| Formula | Space group | Functional | Result |
|---|---|---|---|
| C10H8N2 | P21/c | HSE06+BSE | binding energy of the lowest direct exciton 1.398 eV; energy of the lowest bright exciton 2.826 eV; refractive index at 589 nm with excitons 1.924 |
| PbMgSn$_2$Se$_4$ | Cmmm | DFT-LDA | formation energy -0.7 eV/atom |